Simulation summary

## Sr3SnTe4 (space group Pmm2, #25), under uniaxial strain of +1% in the [001] direction
hybrid DFT (HSE06) results
maximum first-shell bond length around tin: 3.616 Å
average lateral strain: -0.263 %